Calculated properties

ZrVS4 [C2/m] by r2SCAN+rVV10 -> average partial charge on zirconium by Bader partitioning 2.13 e, average partial charge on vanadium by Bader partitioning 1.62 e, average partial charge on sulfur by Bader partitioning -0.94 e
tetragonal Fe3Pt12Cu [#123] by r²SCAN -> average partial charge on iron by Bader partitioning 1.06 e, average partial charge on platinum by Bader partitioning -0.30 e, average partial charge on copper by Bader partitioning 0.48 e
monoclinic Bi5Sn2O12 [#12] by r²SCAN -> average partial charge on bismuth by Bader partitioning 2.00 e, average partial charge on tin by Bader partitioning 2.53 e, average partial charge on oxygen by Bader partitioning -1.26 e
BaCu3Sb2 [C2/m] by r²SCAN -> average partial charge on barium by Bader partitioning 1.27 e, average partial charge on copper by Bader partitioning 0.00 e, average partial charge on antimony by Bader partitioning -0.63 e